1. CH3N(CH2)CH2CHN(CH2)CH3(ads) on CoSi(100) with Co/Si termination: rev-vdW-DF2 Bader net charge Q_ads -0.60 e, ΔΦ (after minus before adsorption) at one adsorbate per 1.17 nm² -1.43 eV, highest harmonic wavenumber of the adsorbate 3095 1/cm